Compound; Space group; Theory; Result
TmFe2B2; I4/mmm, tetragonal; r2SCAN; "maximum ρλ over the transport axes 15.3 ×10⁻¹⁶ Ω m²; transport spin polarisation 59 %"
CsCo2As2; I4/mmm, tetragonal; r2SCAN; maximum ρλ over the transport axes 176 ×10⁻¹⁶ Ω m²
Na2MnScS4; P2/m, monoclinic; r2SCAN; "maximum ρλ over the transport axes 193 ×10⁻¹⁶ Ω m²; transport spin polarisation 100 %"
Ba3RuN3; Cmcm, orthorhombic; r2SCAN; maximum ρλ over the transport axes 378 ×10⁻¹⁶ Ω m²
Ni2As; P4/nmm, tetragonal; r2SCAN; maximum ρλ over the transport axes 8.75 ×10⁻¹⁶ Ω m²
SrPd5Sb3; Cmcm, orthorhombic; r2SCAN; maximum ρλ over the transport axes 35.9 ×10⁻¹⁶ Ω m²
ordered SnAs0.5P0.5; Amm2, orthorhombic; r2SCAN; maximum ρλ over the transport axes 78.4 ×10⁻¹⁶ Ω m²
SrNiPdGa; R3m, rhombohedral; r2SCAN; maximum ρλ over the transport axes 52.7 ×10⁻¹⁶ Ω m²
Pt3AgP; C2/m; r2SCAN; maximum ρλ over the transport axes 21.3 ×10⁻¹⁶ Ω m²
Pu2SbTe; P4/mmm, tetragonal; r²SCAN+rVV10; "maximum ρλ over the transport axes 44.4 ×10⁻¹⁶ Ω m²; transport spin polarisation 75 %"
CaLaMg2Au4; R-3m, rhombohedral; r2SCAN; maximum ρλ over the transport axes 22.8 ×10⁻¹⁶ Ω m²
Zr5AlSb2; I4/mcm; r2SCAN; maximum ρλ over the transport axes 44.4 ×10⁻¹⁶ Ω m²
Y3As2Te; P-3m1, trigonal; r²SCAN+rVV10; maximum ρλ over the transport axes 74.6 ×10⁻¹⁶ Ω m²
SrAu2Zn2; I4/mmm, tetragonal; r2SCAN; maximum ρλ over the transport axes 20.1 ×10⁻¹⁶ Ω m²
Ni14RhPt; Amm2, orthorhombic; r2SCAN; "maximum ρλ over the transport axes 10.3 ×10⁻¹⁶ Ω m²; transport spin polarisation 41 %"
Pd2AgZn9; P4/mmm, tetragonal; r2SCAN; maximum ρλ over the transport axes 10.1 ×10⁻¹⁶ Ω m²